First-principles data

According to LAK on r2SCAN geometries, a Zn atom (bonded to 4 O at 1.96 to 2.01 Å) in amorphous InGaZnO4 (cooled at 3 K/ps) (defect-free, quenched sample 7) (remark: such values missed their lab check; a learned potential made the glass) has a nuclear quadrupole coupling constant C_Q of ⁶⁷Zn of -17.5 MHz.